Formula & Case & Theory & Remark & log10(equilibrium coverage) of the molecularly adsorbed species at 250 °C, as a fraction of sites and with reactions neglected \\
\hline
bare W(110) & W(CO)6 adsorbed on a full inhibitor layer of butanethiol (bound by BuSH → C4H9S* + ½ H2; 6.1 per nm²), 1.48 nm² cell, gas at 10 Pa & transition-state theory on r2SCAN+rVV10 & not checked against measurements; with estimated vibrations & -10.4 \\